Calculated properties

With r2SCAN, we obtain for MgBa5S6 (No. 12) a mean distance from the Ba site to its 6 nearest neighbours of 3.179 Å.